With HSE, we obtain for a neutral H interstitial in Sc6RuBi2 (P-62m) (27-atom cell) a density of states within about 0.4 eV of the Fermi level of 0.599 states/eV per atom.

With r²SCAN, we obtain for a neutral Ti monovacancy (VTi) in trigonal ZrTiNb2N4 (P3m1) (32-atom supercell) a density of states within about 0.4 eV of the Fermi level of 0.322 states/eV per atom.

Calculations on Mo substituting for Fe (site 2 of 5) in Fe5Ni3 (R3m) (20% Mo) with LDA yield a density of states within about 0.4 eV of the Fermi level of 1.392 states/eV per atom, a spin polarisation near the Fermi level of -27.62 %, a net spin moment of the cell of 11.27 μB and a largest spin moment on one atom of 2.527 μB.

With r²SCAN, we obtain for a neutral Pd-on-Al antisite (PdAl) in hexagonal SrPd2Al (P63/mmc) (32-atom supercell) a density of states within about 0.4 eV of the Fermi level of 0.414 states/eV per atom.

With r²SCAN, we obtain for a neutral W monovacancy (v_W) (site 1 of 4) in tetragonal V5W11 (P4/mmm) (32-atom supercell) a density of states within about 0.4 eV of the Fermi level of 0.639 states/eV per atom.

Calculations on a Mo atom occupying a Ta lattice site (MoTa) in trigonal TiSi3TaC5 (P3m1) (substituted fraction x = 1/4) with HISS yield a density of states within about 0.4 eV of the Fermi level of 0.125 states/eV per atom.

With r2SCAN+rVV10, we obtain for tetragonal WRhPtNi (I-4m2) a density of states within about 0.4 eV of the Fermi level of 0.682 states/eV per atom.

Calculations on Bi substituting for Ru in RuB (P-6m2) (1 in 18) with r2SCAN+SOC yield a density of states within about 0.4 eV of the Fermi level of 0.306 states/eV per atom.

With r²SCAN, we obtain for a neutral Al monovacancy (VAl) in tetragonal TiPt2Al (P4/mmm) (32-atom supercell) a density of states within about 0.4 eV of the Fermi level of 0.621 states/eV per atom.

With r²SCAN, we obtain for a neutral native C interstitial (C_i) in monoclinic ZrNb4CrC6 (P2/m) (24-atom supercell) (remark: not the ground state) a density of states within about 0.4 eV of the Fermi level of 0.352 states/eV per atom, a spin polarisation near the Fermi level of 8.94 %, a net spin moment of the cell of 3.837 μB and a largest spin moment on one atom of 1.843 μB.

Calculations on a Ni atom occupying a Pd lattice site (NiPd) (4-fold site) in hexagonal ZrPd6Si4 (P-6m2) (substituted fraction x = 1/18) with GGA-PBEsol yield a density of states within about 0.4 eV of the Fermi level of 0.404 states/eV per atom.

With HSE, we obtain for Pd substituting for Fe in L12 Fe3Pt (Pm-3m) (1 in 24) (remark: doubtful: the cell isn't fully relaxed) a density of states within about 0.4 eV of the Fermi level of 0.378 states/eV per atom, a spin polarisation near the Fermi level of -51.18 %, a net spin moment of the cell of 76.4 μB and a largest spin moment on one atom of 3.422 μB.

Calculations on tetragonal AgCu2SbSe4 (I-42m) with r2SCAN+SOC yield a density of states within about 0.4 eV of the Fermi level of 0.223 states/eV per atom.

With HSE, we obtain for a Si atom occupying a C lattice site (SiC) in tetragonal YMn2Al2C (P4/mmm) (substituted fraction x = 1/4) a density of states within about 0.4 eV of the Fermi level of 0.331 states/eV per atom, a spin polarisation near the Fermi level of -0.20 %, a net spin moment of the cell of 23.36 μB and a largest spin moment on one atom of 3.473 μB.

With GGA-PBEsol, we obtain for triclinic Ir2RhS8 (P-1) a density of states within about 0.4 eV of the Fermi level of 0.353 states/eV per atom and an energy of mixing from Ir3S8 and Rh3S8 in the R-3 structure of 1.063 meV/atom.

With GGA-PBEsol, we obtain for a neutral Ni monovacancy (VNi) (site 2 of 2) in hexagonal PtNi6Sn (P-6m2) (24-atom supercell) a density of states within about 0.4 eV of the Fermi level of 1.446 states/eV per atom, a spin polarisation near the Fermi level of -19.91 %, a net spin moment of the cell of 4.338 μB and a largest spin moment on one atom of 0.313 μB.

With WC, we obtain for tetragonal NbWMo2Si8 (I4/mmm) a density of states within about 0.4 eV of the Fermi level of 0.237 states/eV per atom.

With HSE12s, we obtain for β-WP2 a density of states within about 0.4 eV of the Fermi level of 0.129 states/eV per atom.

Calculations on Ca4GaP (P4/mmm) with LDA yield a density of states within about 0.4 eV of the Fermi level of 0.510 states/eV per atom, a shear modulus (Hill average) of 20.18 GPa, a Young's modulus (Hill average) of 51.46 GPa, an elastic constant C11 of 60.65 GPa, an elastic constant C12 of 40.13 GPa and an elastic constant C13 of 14.42 GPa.

With rev-vdW-DF2, we obtain for rhombohedral Mg4Pt2PdAu (R-3m) a density of states within about 0.4 eV of the Fermi level of 0.333 states/eV per atom.

With MS0, we obtain for a neutral native Si interstitial (Si_i) in tetragonal Ca2Pt3NiSi4 (P-4m2) (30-atom supercell) a density of states within about 0.4 eV of the Fermi level of 0.387 states/eV per atom.

Calculations on a Pt atom occupying a Co lattice site (PtCo) (site 1 of 8) in trigonal Rh5Co8Ni3 (P3m1) (with 12.5% platinum) with GGA-PBEsol yield a density of states within about 0.4 eV of the Fermi level of 1.192 states/eV per atom, a spin polarisation near the Fermi level of -26.59 %, a net spin moment of the cell of 16.04 μB and a largest spin moment on one atom of 1.873 μB.

Calculations on a neutral native Sb interstitial (Sb_i) in tetragonal Ca2MgPd3Sb4 (P-4m2) (30-atom supercell) with r²SCAN yield a density of states within about 0.4 eV of the Fermi level of 0.332 states/eV per atom.

With rev-vdW-DF2, we obtain for YTa7Se4 (C2/m) (close pair) a density of states within about 0.4 eV of the Fermi level of 0.600 states/eV per atom.